Simulation summary

gold thallium iodide AuTlI$_4$ [C2/m], at p = 1 GPa by HSEsol => calculated bandgap energy 0.82 eV
sodium barium zinc antimonide NaBaZnSb [F$\bar{4}$3m], at the lattice parameters of NaBaHgSb by HSE06 => average nearest-neighbour interatomic distance 3.493 Å, mean distance between the zinc site and the 8 closest atoms 3.493 Å
potassium oxopentachloromolybdate(V) [I4mm], -3% strain applied along the [100] axis by r²SCAN (remark: doubtful) => electron band mass 1.80 m0
ordered Ga$_{0.5}$Al$_{0.5}$Ni [Fm$\bar{3}$m] by rMS-RPBEl => V/N 12.0 Å³/atom
TiCu2Al [Fm-3m], -2.4% biaxial strain in the (111) plane by r²SCAN => average DOS within approximately ±0.2 eV of the Fermi level 0.388 states/eV per atom, average Fermi velocity 5.407 10⁵ m/s, total energy per atom referenced to zero strain 17.22 meV/atom, average in-plane stress (σ$_{xx}$ + σ$_{yy}$)/2 (tensile > 0) -8.612 GPa
RbLaSe2 [#166], same cell size and shape as RbLaS2 by PBEsol => bulk elastic modulus 56 GPa
magnesium bismuth oxide MgBi$_2$O$_4$ [C2/m], at the lattice parameters of CdBi$_2$O$_4$ by PBEsol (remark: doubtful) => electron band mass 0.54 m0
barium cerium cobalt oxide BaCeCo$_2$O$_6$ [P4/mmm] by PBEsol => unit-cell parameter a 3.811 Å, lattice constant c 7.521 Å, theoretical density 7.467 g/cm³, average nearest-neighbour interatomic distance 2.039 Å, shortest bond length from O to its first coordination sphere 1.870 Å, longest O bond length in the first coordination shell 1.919 Å
hafnium molybdenum silicide Hf$_2$MoSi$_2$ [C2/m] by SOGGA => average DOS within approximately ±0.2 eV of the Fermi level 0.511 states/eV per atom
cadmium aluminate [P$\bar{4}$2m] by MACE-MPA-0 (machine-learned potential) => V/N 13.5 Å³/atom
As$_2$SSe$_2$ [C2/m], at p = 1 GPa by r2SCAN+D3(BJ) => optical reflectivity at a wavelength of 589 nm 48.15 %, real refractive index (589 nm) 4.795, imaginary part of the refractive index at 589 nm 1.846, real refractive index (193 nm) 1.238, imaginary part of the refractive index at 193 nm 2.058 [expt.: As2SSe2 (amorphous) at ambient pressure: refractive index = 2.7 (at 1550 nm)]
ordered Sn$_{0.5}$Ge$_{0.5}$ [Amm2], -1% strain applied along the [100] axis by r²SCAN (remark: doubtful) => total energy per atom referenced to zero strain 0.471 meV/atom
Sc$_3$La$_3$P$_2$As$_3$Sb [Cm] by PET-MAD-S 1.6 (machine-learned potential) => V/N 25.5 Å³/atom
ordered CrBr$_{3.5}$Cl$_{0.5}$ [Cm] by HSE06 => highest spin moment of any atom 3.018 Bohr magnetons
ordered Ge$_{0.5}$Si$_{0.5}$O$_2$ [P$\bar{4}$2$_1$m] by HSE06@PBE => calculated bandgap energy 5.10 eV
lanthanum tantalum platinum silicide La$_2$TaPt$_4$Si$_3$ [P$\bar{4}$m2] by PBEsol => average DOS within approximately ±0.2 eV of the Fermi level 0.606 states/eV per atom, G$_{Hill}$ 51.18 GPa, Hill Young's modulus E$_H$ 138.8 GPa, single-crystal elastic constant C11 240.0 GPa, single-crystal elastic constant C12 91.27 GPa, single-crystal elastic constant C13 143.5 GPa
GaAgP$_2$SeS$_5$ [P1] by r2SCAN+D3(BJ) (remark: doubtful) => reciprocal of the direction-averaged inverse hole effective mass 1.077 m0
manganese zinc germanide Mn$_6$ZnGe [P$\bar{6}$m2] by HSE06 => net spin moment 2.51 μ_B/atom
spinel zinc gallate [Fd$\bar{3}$m], +1.5% (001) biaxial strain, out-of-plane dimension fixed by HSE06 => calculated bandgap energy 4.10 eV
Ti-Ta-W compound TiTaW$_3$ [Fmm2] by LDA => average DOS within approximately ±0.2 eV of the Fermi level 0.865 states/eV per atom
zinc indium aluminum selenide Zn$_3$InAlSe$_6$ [R3], (0001) plane strained biaxially by -1.5% by r²SCAN => reciprocal of the direction-averaged inverse hole effective mass 0.662 m0, median optical transition energy 5.820 eV, total energy per atom referenced to zero strain 3.600 meV/atom, average in-plane stress (σ$_{xx}$ + σ$_{yy}$)/2 (tensile > 0) -1.531 GPa
neptunium palladium silicide NpPd$_2$Si$_2$ [I4/mmm] by PBEsol => theoretical density 10.25 g/cm³, average nearest-neighbour interatomic distance 2.512 Å, unit-cell parameter a 3.992 Å, lattice constant c 10.29 Å, mean distance between the palladium site and the 4 closest atoms 2.449 Å
Pb3ZnSeTe3 [P3m1] by TASK => reciprocal of the direction-averaged inverse hole effective mass 0.580 m0, median optical transition energy 4.868 eV
beryllium mercury sulfide Be$_3$HgS$_4$ [P$\bar{4}$3m] by PBEsol => lowest q = 0 optical phonon frequency ν$_{opt}$ (minus sign if imaginary) 86.35 cm^-1, average high-frequency dielectric constant 6.462, long-wavelength refractive index n$_∞$ averaged over polarisation directions 2.542, optical birefringence (extraordinary minus ordinary) 0.000